Q: What does rev-vdW-DF2 give for monolayer α-In2Se3 (tetrahedral side up) atop monolayer α-In2Se3 (tetrahedral side down) in the AbBcA BaCcB arrangement (4 GPa out-of-plane compression, bottom-to-top site notation, anions capitalized) (remark: not checked against measurements; a layer's own planes slip at some shifts, so it may keep its form only by symmetry)?
A: The valence band maximum with respect to the top-surface vacuum level is -4.917 eV and the conduction-band minimum (CBM) measured from the upper-surface vacuum level is -4.730 eV.

Q: What does DFT (PBEsol) give for an NbOI2-type monolayer of NbOCl2 (at +2% biaxial strain, relaxed from a polar start) (remark: not checked against measurements)?
A: The valence band maximum with respect to the top-surface vacuum level is -5.888 eV and the conduction-band minimum (CBM) measured from the upper-surface vacuum level is -4.968 eV.

Q: What does r2SCAN+rVV10 give for a 5-layer stack of MoS2 in AbA BaB CbC BcB CbC stacking (stacking written from the bottom layer up, anion sites capitalized) (remark: not checked against measurements)?
A: The valence band edge Ev at the zone centre relative to the vacuum above the top surface is -5.502 eV, the wavefunction weight on layer 1 from the bottom at the valence band edge Ev is 10 %, the wavefunction weight on layer 2 from the bottom at the valence band edge Ev is 38 %, the wavefunction weight on layer 3 from the bottom at the valence band edge Ev is 35 %, the wavefunction weight on layer 4 from the bottom at the valence band edge Ev is 15 % and the wavefunction weight on layer 5 from the bottom at the valence band edge Ev is 2 %.

Task: estimate the r2SCAN+rVV10 result for few-layer WSe2 (N = 4, stacking order AbA BcB AbA BcB) (stacking written from the bottom layer up, anion sites capitalized) (remark: not checked against measurements).
Answer: valence band edge Ev at the zone centre relative to the vacuum above the top surface -5.109 eV, wavefunction weight on layer 1 from the bottom at the valence band edge Ev 11 %, wavefunction weight on layer 2 from the bottom at the valence band edge Ev 43 %, wavefunction weight on layer 3 from the bottom at the valence band edge Ev 37 %, wavefunction weight on layer 4 from the bottom at the valence band edge Ev 9 % and CBM energy at 0.53 of the distance from Γ to K, referenced to the top-surface vacuum level -3.813 eV

Q: What does rev-vdW-DF2 give for an AbbA BcA-stacked parallel CdBr2-on-InSe heterobilayer (sites labeled bottom to top, uppercase for anions and lowercase for cations, strained to the same lattice parameter) (remark: not checked against measurements)?
A: The valence band maximum with respect to the top-surface vacuum level is -6.095 eV and the conduction-band minimum (CBM) measured from the upper-surface vacuum level is -4.668 eV.

Task: estimate the DFT (LDA) result for a Janus H-WSTe monolayer (Te-W-S, S facing up) on a single MoSe2 layer in AbA BaB registry (sites labeled bottom to top, uppercase for anions and lowercase for cations, strained to the same lattice parameter) (remark: not checked against measurements).
Answer: valence band maximum with respect to the top-surface vacuum level -6.027 eV and conduction-band minimum (CBM) measured from the upper-surface vacuum level -5.235 eV

Q: What does DFT (PBEsol) give for a two-dimensional SnSe monolayer with the SnS-type lattice (with -2% strain applied along zigzag at constant armchair lattice parameter, initialized polar and then relaxed) (remark: not checked against measurements; it has no polar well)?
A: The valence band maximum with respect to the top-surface vacuum level is -3.978 eV and the conduction-band minimum (CBM) measured from the upper-surface vacuum level is -3.544 eV.

Task: estimate the rev-vdW-DF2 with spin-orbit coupling result for a 5-layer stack of H-MoTe2 in AbA CaC AbA CaC AbA stacking (stacking written from the bottom layer up, anion sites capitalized) (remark: not checked against measurements).
Answer: vacuum-aligned VBM at K (upper-side vacuum) -4.944 eV, wavefunction weight on layer 1 from the bottom at the valence band edge Ev 26 %, wavefunction weight on layer 2 from the bottom at the valence band edge Ev 2 %, wavefunction weight on layer 3 from the bottom at the valence band edge Ev 44 %, wavefunction weight on layer 4 from the bottom at the valence band edge Ev 2 % and wavefunction weight on layer 5 from the bottom at the valence band edge Ev 26 %

Q: What does rev-vdW-DF2 give for a monolayer of PtS2 atop a polar Ga2S3 monolayer isostructural with α-In2Se3 (1×1/1×1 stacking, polar layer strained to match, polarization pointing toward PtS2 on its tetrahedral side) (remark: not checked against measurements)?
A: The valence band maximum with respect to the top-surface vacuum level is -5.618 eV and the conduction-band minimum (CBM) measured from the upper-surface vacuum level is -4.784 eV.

Task: estimate the optB86b-vdW result for a 4-layer stack of BN in Ab Bc Ca Ac stacking (stacking written from the bottom layer up, anion sites capitalized) (remark: not checked against measurements).
Answer: valence band maximum with respect to the top-surface vacuum level -5.718 eV and conduction-band minimum (CBM) measured from the upper-surface vacuum level -1.694 eV

Q: What does DFT (LDA) give for AbA-BcB-AbA-BcB-AbA-stacked 5-layer MoSe2 (stacking written from the bottom layer up, anion sites capitalized) (remark: not checked against measurements)?
A: The valence band maximum with respect to the top-surface vacuum level is -5.138 eV and the conduction-band minimum (CBM) measured from the upper-surface vacuum level is -4.315 eV.

Q: What does rev-vdW-DF2 give for a stack of MoS2, MoS2 and WS2 (bottom to top) in AbA BcB AbA stacking (sites labeled bottom to top, uppercase for anions and lowercase for cations, strained to the same lattice parameter) (remark: not checked against measurements)?
A: The valence band maximum with respect to the top-surface vacuum level is -5.488 eV and the conduction-band minimum (CBM) measured from the upper-surface vacuum level is -4.399 eV.

Task: estimate the DFT (r2SCAN) result for an NbOI2-type monolayer of NbOBr2 (relaxed from a polar start) (remark: not checked against measurements).
Answer: valence band maximum with respect to the top-surface vacuum level -5.957 eV and conduction-band minimum (CBM) measured from the upper-surface vacuum level -4.836 eV

Task: estimate the HSE06 on r2SCAN+rVV10 geometries result for trilayer WSe2–MoSe2–WSe2 stacked AbA–BcB–AbA from the bottom up (sites labeled bottom to top, uppercase for anions and lowercase for cations, strained to the same lattice parameter) (remark: not checked against measurements).
Answer: valence band edge Ev at the zone centre relative to the vacuum above the top surface -5.364 eV, wavefunction weight on layer 1 from the bottom at the valence band edge Ev 24 %, wavefunction weight on layer 2 from the bottom at the valence band edge Ev 53 %, wavefunction weight on layer 3 from the bottom at the valence band edge Ev 24 %, EC(K) − E_vac,top -3.752 eV and layer 1 contribution to the CBM (layers counted from the bottom) 0.00 %

Task: estimate the rev-vdW-DF2 result for a 180°-twisted SnS2 bilayer with AbC AcB stacking (anion sites in capitals, lowest plane first, at a biaxial strain of -2%) (remark: not checked against measurements).
Answer: valence band maximum with respect to the top-surface vacuum level -6.730 eV and conduction-band minimum (CBM) measured from the upper-surface vacuum level -5.447 eV

Task: estimate the optB86b-vdW result for a WS2 multilayer with 4 layers in AbA BaB AbA BaB registry (stacking written from the bottom layer up, anion sites capitalized) (remark: not checked against measurements).
Answer: valence band maximum with respect to the top-surface vacuum level -5.366 eV and conduction-band minimum (CBM) measured from the upper-surface vacuum level -4.230 eV